DFT results

formula & symmetry & system & method & remark & result \\
\hline
IrHf2NbO8 & Cmm2 & +1.2% uniaxial strain along [100] & LDA & - & harmonic mean of the directional hole effective masses 1.394 mₑ; total energy per atom referenced to zero strain 2.119 meV per atom; uniaxial stress (tension positive) 5.186 GPa \\
PbSrHf$_2$O$_6$ & #25 & - & PBE & doubtful & harmonic mean of the directional hole effective masses 1.748 mₑ \\
Hf$_3$ZrO$_8$ & #115 & +2% biaxial strain in the (110) plane & PBE & doubtful & harmonic mean of the directional hole effective masses 1.307 mₑ \\
SrPbSn$_2$O$_6$ & #121 & - & AM05 & - & harmonic mean of the directional hole effective masses 1.361 mₑ \\
SnGeS$_2$ & #31 & - & r2SCAN & - & harmonic mean of the directional hole effective masses 0.368 mₑ \\
AlB$_4$N$_5$ & #160 & - & PBE & - & harmonic mean of the directional hole effective masses 0.987 mₑ \\
HfZrTi2O8 & C2/m & +1% biaxial strain in the (100) plane, other dimensions held & PBEsol & - & harmonic mean of the directional hole effective masses 2.020 mₑ; total energy per atom referenced to zero strain 3.383 meV per atom; average in-plane stress (tensile positive) 5.116 GPa \\
LaNbO$_4$ & #115 & - & vdW-DF2 & - & harmonic mean of the directional hole effective masses 7.888 mₑ \\
dipotassium tetrachloroplatinate & P4/mmm & - & PBEsol & doubtful & harmonic mean of the directional hole effective masses 4.797 mₑ \\
Mg$_4$S$_2$SeTe & #74 & Imma order with 62% unlike pairs & PBEsol & - & harmonic mean of the directional hole effective masses 0.326 mₑ; highest Γ-point phonon frequency of the simulation cell 347.2 1/cm; total energy with respect to the Cmmm-ordered phase -20.01 meV per atom \\
RbLiTa$_2$O$_6$ & #155 & at 20 GPa & GLLB-SC & - & harmonic mean of the directional hole effective masses 1.524 mₑ \\
hexagonal La$_2$O$_3$ & - & -1% uniaxial strain along [0001] & PBE & doubtful & harmonic mean of the directional hole effective masses 1.984 mₑ \\
Al$_4$Se$_3$S & #156 & on the lattice of Ga4Se3S & r2SCAN+D3(BJ) & - & harmonic mean of the directional hole effective masses 0.485 mₑ \\
SnTi3O8 & P-4 & - & r2SCAN & doubtful & harmonic mean of the directional hole effective masses 2.946 mₑ \\
ScGaN$_2$ & #166 & on the lattice of ScAlN2 & LDA & - & harmonic mean of the directional hole effective masses 0.612 mₑ \\
CdZnSSe & #25 & at 1 GPa & GLLB-SC & - & harmonic mean of the directional hole effective masses 0.343 mₑ \\